With transition-state theory on optB88-vdW//r2SCAN+rVV10, we obtain for bis(ethylcyclopentadienyl)ruthenium adsorbed on a full inhibitor layer of octylphosphonic acid (bound by OctPO3H2 + OH* → PC8H18O3* + H2O; 4.1 per nm²), less one molecule per cell, on amorphous SiO2 surface bearing 4.1 OH groups per nm² (A = 1.45 nm², P = 10 Pa) (remark: not checked against measurements; one patch of a glass that a learned potential made; the reference layer relaxed to a lower form; the slab has a lower form; with estimated vibrations) a log10 of the equilibrium fractional coverage by the intact molecule at 250 °C, ignoring reactions of -5.5.
With transition-state theory on optB88-vdW//r2SCAN+rVV10, we obtain for Mo(CO)6 adsorbed on pristine (100) surface of TiN (A = 1.16 nm², P = 10 Pa) (remark: not checked against measurements) a log10 of the equilibrium fractional coverage by the intact molecule at 250 °C, ignoring reactions of -3.0.
With transition-state theory on rev-vdW-DF2//r2SCAN+rVV10, we obtain for bis(acetylacetonato)dioxomolybdenum adsorbed on a full inhibitor layer of acetic acid (bound by AcOH → C2H3O2* + ½ H2; 7.4 per nm²) on clean (110) facet of W (A = 1.48 nm², P = 10 Pa) (remark: not checked against measurements; with estimated vibrations) a log10 of the equilibrium fractional coverage by the intact molecule at 250 °C, ignoring reactions of -8.8.
With transition-state theory on rev-vdW-DF2//r2SCAN+rVV10, we obtain for MoO2Cl2 adsorbed on a full inhibitor layer of bis(dimethylamino)dimethylsilane (bound by SiMe2(NMe2)2 + H* → SiC4H12N* + C2H7N; 1.7 per nm²) on amorphous HfO2 surface bearing 6.7 OH groups per nm² (A = 1.19 nm², P = 10 Pa) (remark: not checked against measurements; one patch of a glass that a learned potential made; with estimated vibrations) a log10 of the equilibrium fractional coverage by the intact molecule at 400 °C, ignoring reactions of -4.0.